Simulation summary

beta-silicon nitride, complex formed by N-site C and Si-site Ge, charge +1, on the N site with 3 Si at 1.73 Å, atom: N with 2 Si at 1.72 to 1.73 Å and 1 Ge at 1.82 Å, 1.8 Å from the defect by HSE06 ΔSCF on r2SCAN geometries (remark: such values missed their lab check) => N 1s core-level shift relative to the same site in the perfect crystal 0.50 eV, N 1s core-level binding energy shift relative to the average over N sites in the perfect crystal 0.60 eV
ruthenium (0001) bearing a complete H adlayer in the fcc positions, N atom (in C3H2CoNO4; bonded to H, O and Co, and to Ru of the surface) of reacted Co(CO)3(NO) (turned into C3HCoNO4 (with H from the slab, on H and Ru)), θ = 0.99 nm⁻² by RPBE ΔSCF on r2SCAN+rVV10 geometries (remark: not checked against measurements; other products may be lower) => N 1s CLS with the bare substrate's work function added, vs. gaseous Co(CO)3(NO) (N site bonded to O and Co) -4.07 eV
w-aluminum nitride, N monovacancy, charge +3, atom: N with 5 Al at 1.93 to 2.20 Å, 4.8 Å from the defect by r2SCAN ΔSCF (remark: such values missed their lab check) => N 1s XPS chemical shift relative to the defect-free host 1.75 eV, initial-state N 1s binding-energy shift with respect to the pristine crystal 1.89 eV, final-state contribution to the N 1s core-level shift relative to the perfect crystal -0.14 eV
SiO2 on Si3N4, N atom (bonded to 2 Si at 1.62 to 1.65 Å with an angle of 140°; 3.2 Å from the defect's centre; 2.5 Å into the amorphous Si3N4 from the interface) at a Si dangling bond (backed by two N and one O) (charge -1; 0.2 Å into the amorphous Si3N4 from the interface) in a stack by PBEsol ΔSCF on HSE06 geometries (remark: atoms' shifts narrowly missed their lab check; one small model of the interface) => N 1s CLS vs. the same atom with the defect absent -2.38 eV, N 1s chemical shift due to initial-state effects, relative to the same atom in the defect-free system -2.14 eV, core-hole screening contribution to the N 1s shift with respect to the same atom in the absence of the defect -0.24 eV
SiO2(101) (α-cristobalite, single SiOH: 4.9 nm⁻²), N atom (in C8H20MoN3; bonded to C and Mo; accepting an H bond from O; one of 2 alike) of the adsorbed product of the step O-Mo(NtBu)2(NMe2)* + NH3 → O-Mo(NtBu)2(NH2)* + HNMe2 (earlier: Mo(NtBu)2(NMe2)2 binds at O-H and loses NMe2 as HNMe2), θ = 0.61 nm⁻² by HSE06 ΔSCF on r2SCAN+rVV10 geometries (remark: not checked against measurements; the product may have lower forms) => core-level N 1s binding-energy shift (relative to N bonded to C and Mo in gaseous Mo(NtBu)2(NMe2)2) 0.90 eV
a-InGaZnO4 with OH coverage of 6.9 nm⁻², N atom (bonded to 2 H and N; accepting an H bond from O) of intact adsorbed N2H4, θ = 0.86 nm⁻² by HSE06 ΔSCF on r2SCAN+rVV10 geometries (remark: not checked against measurements; one small patch, and a learned potential made the glass; the surface is metastable, as it has a lower form) => N 1s binding energy minus that of N bonded to 2 H and N in gaseous N2H4 -1.06 eV
bare Si(100) slab with p(2×2) dimer buckling, N atom (bonded to 2 C and Al) of intact adsorbed Al(NMe2)3, θ = 0.85 nm⁻² by HSE06 ΔSCF on r2SCAN+rVV10 geometries (remark: not checked against measurements) => N 1s binding energy shift relative to N bonded to 2 C and Al in gas-phase Al(NMe2)3 -0.10 eV
bare NiSi(010), in the setting Pnma, whose b is the shortest axis, N atom (bonded to 3 Si, and to Si of the surface) of intact adsorbed trisilylamine, coverage 0.89 per nm² by PBEsol ΔSCF on r2SCAN+rVV10 geometries (remark: not checked against measurements; the thin slab distorts; the surface is metastable, as it has a lower form; partly dissociated, with a bond stretched by over 18%; at best metastable, as a reacted form is lower) => ΔBE(N 1s) vs. N bonded to 3 Si in gas-phase SiH3(NSi2H6), after adding the work function Φ of the adsorbate-free surface -0.55 eV
GaN(0001) with 75% NH2 and 25% NH3 on the top-layer Ga sites, surface N atom (bonded to 4 Ga; 2.6 Å below the surface's top heavy atom; one of 12 alike) by PBEsol ΔSCF on r2SCAN+rVV10 geometries (remark: its lab check passed, but had no case like this; the slab has an unscreened polarization field; the slab's own field lowers the top's lines by roughly 0.2 eV against the substrate's) => ΔBE(N 1s) vs. the substrate peak -0.01 eV
ZrO2(-111) (monoclinic, hydroxylated, bridging OH at 4.5 nm⁻²), N atom (in C7H11HfN; bonded to 2 C and Hf, and to Zr of the surface) of the adsorbed product of the step O-H* + O-Hf(C5H5)(NMe2)2* → (O)2Hf(C5H5)(NMe2)* + HNMe2 (earlier: HfCp(NMe2)3 binds at O-H and loses NMe2 as HNMe2), θ = 0.75 nm⁻² by PBEsol ΔSCF on r2SCAN+rVV10 geometries (remark: not checked against measurements; the product may have lower forms) => N 1s binding energy shift vs. N bound to 2 C and Hf in HfCp(NMe2)3 vapor -0.15 eV
2H-molybdenum disulphide in P6_3/mmc, complex formed by S-site N and S-site N, 2H polytype, at the measured lattice, charge 0, atom: N with 1 N at 1.53 Å and 3 Mo at 2.03 Å, part of the defect by r2SCAN ΔSCF (remark: such values missed their lab check) => N 1s core-level shift with respect to N_S in the -1 charge state 2.59 eV, initial-state N 1s binding-energy shift with respect to the N_S defect with charge -1 2.17 eV, final-state contribution to the N 1s core-level shift relative to N on the S site in charge state -1 0.42 eV
hydroxylated (-111) surface of monoclinic HfO2 with 2.3 terminal and 2.3 bridging OH groups per nm², N atom (in C4H13HfN2; bonded to 2 C and Hf) of the adsorbed product of the step O-Hf(NMe2)3* → O-HfH(NMe2)2* + MeN=CH2 (earlier: Hf(NMe2)4 binds at O-H and loses NMe2 as HNMe2), θ = 0.76 nm⁻² by PBEsol ΔSCF on r2SCAN+rVV10 geometries (remark: not checked against measurements; the product may have lower forms) => N 1s CLS vs. the N site with one Hf and 2 C as bonded neighbours in gas-phase TDMAHf -0.28 eV
clean (110) surface of RuAl, N atom (bonded to N and O) of intact adsorbed N2O, θ = 1.00 nm⁻² by RPBE ΔSCF on r2SCAN+rVV10 geometries (remark: not checked against measurements; at best metastable, as a reacted form is lower) => core-level N 1s binding-energy shift (relative to N bonded to N and O in gaseous N2O, after adding the adsorbate-free surface's work function) -8.43 eV
Al2O3(0001) (α phase, clean surface), N atom (bonded to 2 C and Zr) of intact adsorbed Zr(NEtMe)4, θ = 0.73 nm⁻² by HSE06 ΔSCF on r2SCAN+rVV10 geometries (remark: not checked against measurements) => ΔBE(N 1s) vs. N bonded to 2 C and Zr in Zr(NEtMe)4(g) 0.05 eV
TiN(001)/m-HfO2(010)/TiN(001) stack with 3.7 extra O atoms per nm², N atom (bonded to 1 H at 1.04 Å and 3 Ti at 2.15 to 2.29 Å; bonded to the added H; 2.1 Å into the electrode from the electrode's outer plane) at interstitial H (2.7 Å into the electrode from the electrode's outer plane) in a stack by LAK ΔSCF on r2SCAN geometries (remark: atoms' shifts narrowly missed their lab check; one small model of the interface) => N 1s CLS vs. the same atom with the defect absent 0.79 eV
bare, unpassivated (001) surface of the C54 polymorph of TiSi2, N atom (in C8H24N4Ta; bonded to 2 C and Ta; N-C 1.44 to 1.45 Å, N-Ta 2.03 Å) of reacted Ta(NMe2)5 (split into C8H24N4Ta (on Si and Ti) and C2H6N (on Ti)), θ = 0.64 nm⁻² by r2SCAN ΔSCF on r2SCAN+rVV10 geometries (remark: not checked against measurements; the thin slab distorts; the surface is metastable, as it has a lower form; other products may be lower) => ΔE_B(N 1s) relative to the site-averaged E_B of N bound to 2 C and Ta in PDMAT vapor, after adding the adsorbate-free surface's work function -1.03 eV, initial-state part of the N 1s shift (relative to N bonded to 2 C and Ta in gaseous Ta(NMe2)5, the mean over its unlike such atoms, after adding the adsorbate-free surface's work function) 0.77 eV, final-state (screening) part of the N 1s shift (relative to N bonded to 2 C and Ta in gaseous Ta(NMe2)5, the mean over its unlike such atoms, after adding the adsorbate-free surface's work function) -1.80 eV
(111) surface of iridium with 25% of its fcc hollows occupied by oxygen in a 2×2 superstructure, N atom (bonded to 3 F, and to Ir of the surface) of intact adsorbed NF3, θ = 0.98 nm⁻² by r2SCAN ΔSCF on r2SCAN+rVV10 geometries (remark: not checked against measurements; at best metastable, as a reacted form is lower) => ΔBE(N 1s) vs. N bonded to 3 F in gas-phase NF3, after adding the work function Φ of the adsorbate-free surface -3.24 eV, initial-state component of the N 1s XPS chemical shift with respect to N coordinated by 3 F in gaseous NF3, after addition of the adsorbate-free substrate's work function 2.02 eV, screening contribution ΔE_scr to the N 1s XPS shift from N with 3 F nearest neighbours in NF3 vapour, after adding the surface's pre-adsorption work function -5.26 eV
clean (100) surface of MgO, N atom (bonded to 2 C and Si) of intact adsorbed SiH3(NiPr2), θ = 0.71 nm⁻² by r2SCAN ΔSCF on r2SCAN+rVV10 geometries (remark: not checked against measurements) => ΔBE(N 1s) vs. N bonded to 2 C and Si in SiH3(NiPr2)(g) -1.32 eV, initial-state part of the N 1s shift (relative to N bonded to 2 C and Si in gaseous SiH3(NiPr2)) -0.15 eV, final-state (screening) part of the N 1s shift (relative to N bonded to 2 C and Si in gaseous SiH3(NiPr2)) -1.17 eV
bare Mo(110), N atom (bonded to N, and to 3 Mo of the surface; one of 2 alike) of intact adsorbed N2, coverage 0.89 per nm² by PBEsol ΔSCF on r2SCAN+rVV10 geometries (remark: not checked against measurements) => shift in the nitrogen 1s binding energy with respect to nitrogen bonded to nitrogen in gaseous N2, once the adsorbate-free surface's work function is added -6.52 eV
Si4O5N2 on Si(001), N atom (bonded to 3 Si at 1.74 to 1.79 Å; 2.6 Å from the defect's centre; 0.3 Å into the amorphous Si4O5N2 from the interface) at an O vacancy (charge 0; 2.7 Å into the amorphous Si4O5N2 from the interface) in a stack by r2SCAN ΔSCF on HSE06 geometries (remark: atoms' shifts narrowly missed their lab check; one small model of the interface) => N 1s CLS vs. the same atom with the defect absent 0.05 eV
polar-oriented Al0.25Ga0.75N with Si3N4 overlayers, N atom (bonded to 3 Si at 1.73 to 1.79 Å; 5.7 Å into the amorphous Si3N4 from the interface at the metal face (0001) of Al0.25Ga0.75N) in a stack by PBEsol ΔSCF on HSE06 geometries (remark: atoms' shifts narrowly missed their lab check; one small model of the interface; includes this model's interface dipole) => N 1s binding energy shift relative to the average inside the Al0.25Ga0.75N layer 0.35 eV, initial-state ΔBE(N 1s) vs. mean line in the Al0.25Ga0.75N interior -0.20 eV, N 1s final-state shift vs. the mean BE inside the Al0.25Ga0.75N layer 0.55 eV
bare Cu(111), N atom (bonded to 3 C; one of 2 alike) of intact adsorbed 1,3-dimethylimidazol-2-ylidene, coverage 1.14 per nm² by RPBE ΔSCF on r2SCAN+rVV10 geometries (remark: not checked against measurements; the hole is probably overscreened in this small cell) => core-level N 1s binding-energy shift (relative to N bonded to 3 C in gaseous IMe, after adding the adsorbate-free surface's work function) -0.17 eV
epitaxial Al0.25Ga0.75N on GaN(0001) with no misfit strain relaxation, N atom (bonded to 3 Ga at 1.99 Å and 2 Al at 2.02 to 2.29 Å; 5.0 Å from the defect's centre; 4.0 Å into the Al0.25Ga0.75N from the interface at the N face (000-1) of GaN) at an N vacancy (charge +3; 0.9 Å into the GaN from the interface at the N face (000-1) of GaN) in a stack by r2SCAN ΔSCF on HSE06 geometries (remark: atoms' shifts narrowly missed their lab check; one small model of the interface; the alloy is an ordered stand-in) => N 1s CLS vs. the same atom with the defect absent 1.28 eV
bare Rh(111), N atom (bonded to 2 N, and to Rh of the surface) of intact adsorbed benzotriazole, coverage 1.01 per nm² by RPBE ΔSCF on r2SCAN+rVV10 geometries (remark: not checked against measurements) => core-level N 1s binding-energy shift (relative to N bonded to 2 N in gaseous benzotriazole, after adding the adsorbate-free surface's work function) -1.85 eV